{"formula": "SnInI3", "sg": "No. 148", "xc": "EV93", "harmonic mean of the directional hole effective masses [m0]": 0.489}
{"formula": "ordered HfS1.75Se0.25", "sg": "No. 8", "xc": "r²SCAN+D3(BJ)", "harmonic mean of the directional hole effective masses [m0]": 0.775}
{"formula": "Bi2S2Te", "sg": "R3m", "xc": "mTASK", "harmonic mean of the directional hole effective masses [m0]": 1.119}
{"formula": "Sn2FeLiO6", "sg": "No. 146", "xc": "MS-B86bl", "harmonic mean of the directional hole effective masses [m0]": 1.914, "largest local spin magnetic moment μ_spin [μ_B]": 4.084}
{"formula": "Li4ZrTiO6", "sg": "C2", "xc": "LDA", "remark": "doubtful", "harmonic mean of the directional hole effective masses [m0]": 1.362}
{"formula": "ordered Na0.25Li0.75N3", "sg": "No. 12", "xc": "HSE06", "harmonic mean of the directional hole effective masses [m0]": 1.858}
{"formula": "SnGeS2Se2", "sg": "No. 11", "xc": "rev-vdW-DF2", "harmonic mean of the directional hole effective masses [m0]": 0.551}
{"formula": "Mg2KCsSbAs", "sg": "No. 44", "xc": "BEEF-vdW", "harmonic mean of the directional hole effective masses [m0]": 0.586, "arithmetic mean of the Voigt and Reuss shear moduli [GPa]": 11.49, "Young's modulus (Voigt–Reuss–Hill average) [GPa]": 28.16, "maximum zone-centre vibrational frequency of the computational cell [cm^-1]": 276.2, "Poisson's ratio (Voigt–Reuss–Hill average)": 0.226, "isotropic aggregate V_P [km s⁻¹]": 3.077}
{"formula": "HMnCl3", "sg": "P-1", "xc": "r²SCAN", "remark": "not the ground state; doubtful", "harmonic mean of the directional hole effective masses [m0]": 1.496}
{"formula": "RhKSe2", "sg": "No. 164", "xc": "LAK", "harmonic mean of the directional hole effective masses [m0]": 1.485}
{"formula": "LuS2", "sg": "No. 12", "xc": "SCAN+rVV10", "harmonic mean of the directional hole effective masses [m0]": 0.816}
{"formula": "Zn2MgRb2Se4", "sg": "No. 12", "xc": "r²SCAN+rVV10", "remark": "doubtful", "harmonic mean of the directional hole effective masses [m0]": 0.664}
{"formula": "double perovskite NbAlCa2O6", "xc": "vdW-DF3-opt2", "remark": "doubtful", "harmonic mean of the directional hole effective masses [m0]": 3.525}
{"formula": "SnGeSTe", "sg": "No. 6", "xc": "r²SCAN+rVV10", "harmonic mean of the directional hole effective masses [m0]": 0.265}
{"formula": "Nb5TaSe24I2", "sg": "No. 66", "xc": "r²SCAN", "harmonic mean of the directional hole effective masses [m0]": 0.861, "arithmetic mean of the Voigt and Reuss shear moduli [GPa]": 6.39, "Young's modulus (Voigt–Reuss–Hill average) [GPa]": 17.20, "maximum zone-centre vibrational frequency of the computational cell [cm^-1]": 321.8, "Poisson's ratio (Voigt–Reuss–Hill average)": 0.346, "isotropic aggregate V_P [km s⁻¹]": 2.310}
{"formula": "In4TeSe2S", "sg": "No. 6", "xc": "LDA", "remark": "doubtful: the gap is so narrow that the bands may be inverted", "harmonic mean of the directional hole effective masses [m0]": 0.107}
{"formula": "PbGe2F6", "sg": "No. 12", "xc": "r²SCAN", "harmonic mean of the directional hole effective masses [m0]": 1.422}
{"formula": "Ga3In3S2Te4", "sg": "No. 8", "case": "free-standing 2D crystal, 1-layer-thick film", "xc": "r²SCAN+D3(BJ)", "harmonic mean of the directional hole effective masses [m0]": 0.342}
{"formula": "ZnBaSe2", "sg": "No. 84", "xc": "r²SCAN+SOC", "remark": "doubtful", "harmonic mean of the directional hole effective masses [m0]": 0.709}
{"formula": "AgYS2", "sg": "No. 113", "xc": "r²SCAN", "harmonic mean of the directional hole effective masses [m0]": 0.675}
{"formula": "Ga2TeSe2", "sg": "No. 1", "xc": "PBEsol", "harmonic mean of the directional hole effective masses [m0]": 0.264, "enthalpy of mixing ΔH_mix from the Cc end members Ga2Se3 and Ga2Te3 [meV atom⁻¹]": 8.729}
{"formula": "Pt2Fe2Zr4SbAs3", "sg": "No. 5", "xc": "PBEsol", "harmonic mean of the directional hole effective masses [m0]": 1.123, "enthalpy of mixing ΔH_mix from the I-42d end members Zr2FePtSb2 and Zr2FePtAs2 [meV atom⁻¹]": 16.25}
{"formula": "Sn2K3RbI12", "sg": "No. 1", "xc": "r²SCAN", "remark": "doubtful", "harmonic mean of the directional hole effective masses [m0]": 2.141}
{"formula": "Cd3Hg5O8", "sg": "P1", "xc": "r²SCAN+D3(BJ)", "remark": "doubtful", "harmonic mean of the directional hole effective masses [m0]": 1.466}
{"formula": "Na2RbH3", "sg": "No. 71", "xc": "SOGGA", "harmonic mean of the directional hole effective masses [m0]": 1.710}
{"formula": "Ge2ZrF8", "sg": "No. 12", "xc": "LDA", "remark": "doubtful", "harmonic mean of the directional hole effective masses [m0]": 1.605}
{"formula": "CrSrBaO4", "sg": "No. 11", "xc": "r²SCAN+rVV10", "remark": "doubtful", "harmonic mean of the directional hole effective masses [m0]": 5.044}
{"formula": "Ca2CsO6I", "sg": "No. 146", "xc": "HLE16", "remark": "doubtful", "harmonic mean of the directional hole effective masses [m0]": 4.988}
{"formula": "RbGeF2Cl", "sg": "No. 11", "xc": "r²SCAN-L", "remark": "doubtful", "harmonic mean of the directional hole effective masses [m0]": 1.377}
{"formula": "ThCs2I6", "sg": "No. 164", "xc": "SOGGA", "remark": "doubtful", "harmonic mean of the directional hole effective masses [m0]": 1.184}
{"formula": "Cd4As5P3", "sg": "P1", "xc": "r²SCAN", "harmonic mean of the directional hole effective masses [m0]": 0.614, "enthalpy of mixing ΔH_mix from the Pna21 end members CdP2 and CdAs2 [meV atom⁻¹]": 21.72}
{"formula": "KGaH2", "sg": "Cmcm", "xc": "LDA", "remark": "doubtful", "harmonic mean of the directional hole effective masses [m0]": 0.290}